Hf3TiSi2Ge2 [Fmmm] | LDA (VWN) (remark: doubtful: it includes the strain energy of another functional's geometry) | mixing energy relative to Ti2SiGe and Hf2SiGe in the Pmmm structure: 17.73 meV per atom